DFT results

r2SCAN ΔSCF on r2SCAN+rVV10 geometries run on amorphous HfO2 surface at a coverage of 6.7 OH per nm², surface Hf atom (bonded to 6 O, and to F of the adsorbate; 3.3 Å below the adsorbate-free surface's top heavy atom) beside intact adsorbed CHF3, at a coverage of 0.84/nm² (remark: its lab check passed, but had no case like this; one small patch, and a learned potential made the glass; less sure for a transition metal in a compound) finished: core-level Hf 4f7/2 binding-energy shift (relative to the substrate's own line) = 0.30 eV, initial-state part of the Hf 4f7/2 shift (relative to the substrate's own line) = 0.19 eV, final-state (screening) part of the Hf 4f7/2 shift (relative to the substrate's own line) = 0.11 eV